DFT results

amorphous indium-gallium oxide (1:1 In:Ga), In atom (bonded to 5 O; 3.20 Å from the defect) at an O vacancy holding two H (charge 0; as two H on metals; the missing O was bonded to 3 Ga; nearest metals Ga at 1.6 Å, Ga at 2.1 Å, Ga at 2.4 Å, In at 3.3 Å and Ga at 3.4 Å); r²SCAN (remark: not checked against measurements; a learned potential made the glass; includes a lasting rearrangement of the glass; with the core hole its sign may differ); In 1s BE shift (initial state only) vs. mean In BE of the defect-free film 0.07 eV; In 1s BE shift (initial state only, same atom, defective minus pristine) 0.02 eV
Si vacancy near the SiO2/SiC (4H) interface on the polar faces, structure model 3, 0.6 Å into the 4H-SiC from interface 1, the Si face, (0001), of 4H-SiC against SiO2, at a site bonded to 3 C + 1 O; HSE06 (remark: one site in one model; the defect moves or rebonds away from this site; its rebonding leaves an atom further out short of a bond); net spin polarization N↑ − N↓ in charge state +2 0.00 Bohr magnetons; shortest distance between neighboring atoms across the vacancy, O-C, charge state +2 1.23 Å
an extra Ru atom in amorphous GeO2, charge -1, Fermi level at mid-gap, mean over cells' lowest sites; r2SCAN+rVV10 on r2SCAN geometries (remark: not checked against measurements; a learned potential made the glass); E_sol vs. bulk Ru 3.75 eV; dissolution energy with respect to a free Ru atom -2.92 eV
α-aluminium oxide (space group #167), Y_Al-C_Al, charge 0, spin 1/2, about C1 symmetry; DD-PBE0 on HSE06 geometries; spin population summed over all Al atoms 0.04 electrons; spin population summed over all C atoms 0.67 electrons; spin population summed over all O atoms 0.28 electrons; spin population summed over all Y atoms 0.01 electrons
substitutional In on the P site near the interface of In0.5Ga0.5As grown pseudomorphically on InP(001), 8.1 Å into the InP from interface 1, at a site bonded to 4 In; HSE06 (remark: one site in one model); net spin polarization N↑ − N↓ in charge state -1 1 Bohr magnetons; nearest-neighbour distance of the In atom (In–In), q = -1 2.660 Å; atomic charge of In in the intrinsic atomic orbital basis, charge state -1 -0.32 e; Hirshfeld spin moment of the In atom carrying the most spin, charge state -1 0.26 Bohr magnetons
clean Al(111), reaction GaMe3 → GaMe2* + Me* (dissociative adsorption), 1.10 nm² cell; transition-state theory on r2SCAN+rVV10 (remark: this method missed its lab check on barriers); log₁₀ of the rate of crossing the barrier from the gas, per free site, in s⁻¹, at p = 1 Torr and T = 300 °C 4.2; log₁₀ of the rate of crossing the barrier from the gas, per free site, in s⁻¹, at p = 1 Torr and T = 400 °C 3.7; log10 of the rate constant in s⁻¹ from the adsorbed state at 100 °C 11.7; log10 of the rate constant in s⁻¹ from the adsorbed state at 200 °C 11.9; log10 of the rate constant in s⁻¹ from the adsorbed state at 300 °C 12.1; log10 of the rate constant in s⁻¹ from the adsorbed state at 400 °C 12.2
reaction MoH2Cp2* → MoH2(cyclo[CCHCHCHCH])(Cp)* + H* on Si-terminated tetragonal MoSi2(112) precovered with 6.1 Cl per nm², 1.65 nm² cell; r2SCAN+rVV10//rev-vdW-DF2 (remark: the same calculation in rev-vdW-DF2 missed its lab check on clean surfaces' barriers; the surface itself rearranges; the layer rearranges into a higher form than its reference, and a lower one may exist; the search may have missed a lower arrangement of the layer; may include a further rebuilding of the surface; it binds differently on the clean surface); ΔΔE_TS (covered − clean, each vs. gas phase) 1.04 eV
Si2Cl6 adsorbed on Si-terminated NbSi2(10-12) precovered with 3.9 Si per nm², 1.53 nm² cell; rev-vdW-DF2 (remark: the search may have missed a lower arrangement of the layer); Cl–Si bond length in the adsorbate 2.06 Å; intramolecular Si–Si bond length of the adsorbed species 2.37 Å
amorphous TiSi2O6, one NO molecule; r2SCAN on r2SCAN+rVV10 geometries (remark: not checked against measurements; a learned potential made the glass; the search can miss sites where the gas takes an electron or reacts; in some cells counted from a lower form of the glass, or the top is approximate, as no saddle converged); median diffusion barrier over 5 cells (highest point on the lowest-barrier path through the glass, relative to the lowest-energy site) 1.11 eV
gas-phase proton-transfer reaction Ga(CH3)(NH2)2 + NH3 → Ga(NH2)3 + CH4; ωB97M-V//ωB97X-D3(BJ) (remark: this method missed its lab check on activation energies); activation enthalpy at 298 K relative to the separated reactants on the singlet surface 108.6 kJ mol⁻¹
amorphous gallium-zinc oxide (1:1 Ga:Zn), Ga atom (bonded to 5 O; 3.93 Å from the defect) at an O vacancy (charge +2; the missing O was bonded to 2 Ga and 1 Zn; nearest metals Ga at 2.7 Å, Ga at 3.2 Å, Ga at 3.3 Å, Zn at 3.4 Å and Ga at 3.5 Å); r²SCAN (remark: not checked against measurements; a learned potential made the glass; includes a lasting rearrangement of the glass; without the cell's charged background, about 0.2 eV higher per unit of positive charge; with the core hole its sign may differ); Ga 1s BE shift (initial state only) vs. mean Ga BE of the defect-free film 0.07 eV; Ga 1s BE shift (initial state only, same atom, defective minus pristine) 0.06 eV
hydrogen interstitial (H_i) in the vicinity of the monolayer MoS2/a-Al2O3 interface, 0.1 Å into the monolayer MoS2 from interface 2, bonded to 1 O at charge +1, bonded to 1 Al at charge -1, Fermi level at the VBM of monolayer MoS2, against H2 molecules; HSE06+D3(BJ) (remark: one site in one model; includes a wider rearrangement of the stack; its depth differs with its charge; not checked against measurements); defect formation energy in charge state +1 -3.83 eV
t-phase Hf0.5Zr0.5O2 (P42/nmc) with 6.25% Sr (cation-site basis) and 3.12% compensating O vacancies (O-site basis), clamped to the polar phase's (001) plane at +2% biaxial strain, in its own lowest orientation, one quasi-random Hf15Zr15Sr2O62 cell; r2SCAN+rVV10 (remark: the tetragonal cell is distorted, and is tetragonal only on average); effective CN of O 3.2; average first-shell bond length of O 2.146 Å
AlN(0001), with three F for every four top Al atoms, after replacing 4.0 N per nm² by 3 F each, reaction N(surface) + 3 HF(g) → 3 F(surface) + NH3(g), 1.00 nm² cell; (RPA+rSE)@PBEsol//r2SCAN+rVV10 (remark: not checked against measurements; a rebuilt layer, which a real surface needn't reach; the polar slab has an unscreened field); ΔEr averaged over coverage from 0 to this value -4.53 eV
α-quartz silicon dioxide (space group #154), Li_i-C_O, net spin 0 μB at charge +3 and 1 μB at charge +2; DD-r2SCAN (remark: the same atoms are lower as another defect; one charge is never the lowest (negative U); the pair isn't bound at some charges; an unsure charge correction; such values missed their lab check); emission bandwidth at 0 K for electron capture by a center of charge +3 0.82 eV; PL FWHM (0 K, hole capture, initial charge +2) 0.81 eV
a-InGaZnO (In:Ga:Zn = 3:1:1), O atom (neighbours In at 2.01 Å (which has 4 O), In at 2.14 Å (5 O), In at 2.24 Å (6 O); 2.52 Å from the defect) at an O vacancy (charge 0; the missing O was bonded to 2 In and 1 Ga; nearest metals In at 1.6 Å, Ga at 1.7 Å, In at 2.2 Å, In at 3.1 Å and Zn at 3.5 Å), 1 eV broadening, energy scale calibrated to ZnO's measured peak; LAK with a full core hole on r2SCAN geometries (remark: not checked against measurements; a learned potential made the glass); σ_peak (O K-edge absorption, 1st of 3 peaks) 1.03 Mb; O K-edge XANES peak height (absolute cross section, 2nd of 3 peaks) 0.45 Mb; oxygen K-edge X-ray absorption cross section at peak 3 of 3 0.52 Mb
Ta3N5 (space group Cmcm), Pt on Ta's site, on the 8f site with 6 N neighbours at a mean 2.09 Å; r2SCAN with HSE06 band edges (remark: a further charge may be stable); upper limit of the stable charge-state range 3 e
wurtzite GaN with Li on 12.5% of the cation sites and Ta on 12.5% of the cation sites, stress-free, one quasi-random Ga36Li6Ta6N48 cell, lowest unconstrained path found for polarization reversal in 48 formula units; GGA-PBEsol (remark: not checked against measurements); energy barrier to polarisation reversal, ΔEb 60.5 meV per formula unit
AlCl3/Al-terminated θ-CuAl2(001) with 2.2 dmap nm⁻² preadsorbed, 1.83 nm² cell, dmap: 1-dimethylamino-2-propoxide; rev-vdW-DF2 (remark: the surface itself rearranges; the layer rearranges into a higher form than its reference, and a lower one may exist); work-function difference between the surface with and without the adsorbate 0.66 eV; harmonic ν_max of the adsorbate 409 cm-1
O-site F in amorphous Ga-Zn mixed oxide ([Ga]:[Zn] = 1:2), at an O site originally bonded to Ga at 1.89 Å, Zn at 1.96 Å, Zn at 2.01 Å, Zn at 2.02 Å; DD-PBE0 (remark: a learned potential made the glass; not checked against measurements; one site in one model); Fermi level, counted upwards from the conduction band minimum, at which the ion takes two electrons and parts into a neutral O vacancy and a distant ion (charge +1) -0.15 eV
a-InGaZnO (In:Ga:Zn = 3:2:1), O atom (bonded to 2 In and 2 Ga; 3.78 Å from the defect) at interstitial H (charge +1; as a hydroxyl; nearest metals Ga at 2.5 Å, In at 2.6 Å, In at 2.8 Å, In at 3.1 Å and In at 3.3 Å); LAK on r2SCAN geometries (remark: such values missed their lab check; a learned potential made the glass); nuclear quadrupole coupling constant C_Q of ¹⁷O -3.62 MHz
sixfold-coordinated site on the α-AlF3 (01-12) surface, ligand transfer F* + AlCl(CH3)2 → CH3* + AlFCl(CH3), which hands CH3 to a top Al atom (originally bonded to 6 F; already with 1 CH3 in place of as many F), 1.92 nm² cell; rev-vdW-DF2//r2SCAN+rVV10 (remark: r2SCAN+rVV10 missed its lab check on barriers; a lower path may exist; the product has a lower form); overall barrier including desorption (largest rise from any state to a later one) 3.80 eV
reaction SiH3CH3* → SiH2CH3* + H* on Si-terminated PtSi(011) (axes b < a < c) precovered with 4.4 PF3 per nm², 1.58 nm² cell; harmonic transition-state theory on optB88-vdW//rev-vdW-DF2 (remark: the same calculation in rev-vdW-DF2 missed its lab check on clean surfaces' barriers; the layer rearranges into a lower form than its reference; the layer has a lower arrangement that the search missed; counts from the reactant's rearranged layer; the search may have missed a lower arrangement of the layer); log10 k_fwd (s⁻¹) at 200 °C 3.7; log10 k_fwd (s⁻¹) at 300 °C 5.0; log10 k_fwd (s⁻¹) at 400 °C 5.8
V_O near the amorphous-Al2O3/ZnO(11-20) interface, 0.8 Å into the amorphous Al2O3 from interface 2, at a site bonded to 2 Al + 1 Zn; HSE06 (remark: one site in one model; a metastable level; not converged with the cell's size; this method missed its lab check; includes rebonding); vertical trap level above EV of ZnO, charge state 0 → +1 0.62 eV; Franck-Condon shift in the final state of the 0 → +1 charge transition 1.66 eV; configuration coordinate displacement ΔQ for the +1/0 transition 8.8 amu^½ Å
hydroxylated MgO(111), with 13.1 bridging OH per nm², band of the C-H stretch of CH3 bonded to N (mixed with the antisymmetric C-H stretch of CH3 bonded to N; the 2nd highest in wavenumber of 3 such; 5 modes per cell) at the reacting site after the step O-H* + Hf(NMe2)4 → O-Hf(NMe2)3* + HNMe2, 0.9 nm² cell; GGA-PBEsol (remark: not checked against measurements; the product may have lower forms; rough, from few k-points); sum of the two in-plane components of the infrared intensity per cell 120 km/mol
C-type yttrium(III) oxide, Hf_Y-Ge_Y, charge -1, spin 1/2, on the Y site with 6 O at a mean 2.28 Å and the Y site with 6 O at a mean 2.28 Å, about C1 symmetry, nucleus: Y with 6 O at 2.20 to 2.35 Å, 3.42 Å from the atom with the most spin; HSE06 (remark: the isotropic part lacks core polarization); smallest-magnitude principal value of the ⁸⁹Y hyperfine tensor -7.47 MHz; intermediate-magnitude principal value of the ⁸⁹Y hyperfine tensor -7.85 MHz; ⁸⁹Y HFC principal value (largest in magnitude) -12.5 MHz
one H2 molecule on free-standing graphene with a four-atom hole (one C and its three neighbours); RPBE-D3(0) on r2SCAN+rVV10 geometries (remark: r2SCAN+rVV10 missed its lab check on the few such cases measured; partly strain, at r2SCAN+rVV10's lattice constant); relative energy of the membrane-crossing TS (free gas + sheet = 0) 1.22 eV; ΔE‡ for passage through the sheet from the physisorption well 1.28 eV
clean (10-10)-oriented GaN surface, surface Ga atom (bonded to 3 N, and to O of the adsorbate; level with the adsorbate-free surface's top heavy atom; one of 2 alike) beside reacted RuO4 (split into O3Ru (on Ga and N) and O (on Ga)), coverage 1.01 per nm²; r2SCAN+rVV10 (remark: other products may be lower); smallest bonded Ga–N distance 1.85 Å; longest Ga–N bond length 1.98 Å; substrate–adsorbate bond distance d(Ga–O) 1.98 Å
single Co adatom on the Cu_0.75Zr_0.25 top layer of Cu(111); r2SCAN+rVV10 (remark: this method missed its lab check on metal adatoms; functionals disagree on its spin; the added element's arrangement is assumed; one such structure, met by chance); Ead from the free atom, after surface incorporation or rearrangement -4.203 eV
cadmium(II) telluride, V_Te-Ag_Cd, charge +1, atom: Ag with 3 Te at 2.71 Å, part of the defect; r2SCAN ΔSCF (remark: such values missed their lab check, which had only other elements); Ag 3d core-level shift with respect to Ag_Cd in the -1 charge state 0.83 eV; initial-state contribution to the Ag 3d core-level shift relative to substitutional Ag on the Cd site in charge state -1 0.69 eV; final-state relaxation contribution to the Ag 3d BE shift (reference: Ag on the Cd sublattice at charge -1) 0.14 eV
amorphous indium-gallium oxide (2:1 In:Ga), O atom (bonded to 2 In and 1 Ga at 1.87 to 2.10 Å) (the higher in coupling of 2 such), defect-free, quenched sample 6; LAK on r2SCAN geometries (remark: such values missed their lab check; a learned potential made the glass); nuclear quadrupole coupling constant C_Q of ¹⁷O 4.22 MHz
lone sodium adatom on monolayer WSe2; r2SCAN+rVV10; adatom–Se bond length (shortest) at the lowest-barrier diffusion transition state 2.88 Å; transition-state height above the clean surface's topmost atom, for the lowest-barrier hop 2.37 Å; q_Bader(TS), lowest-barrier hop 0.72 e; magnitude of the Hirshfeld atomic spin population N↑ − N↓ of the adatom at the easiest hop's saddle point 0.24 Bohr magnetons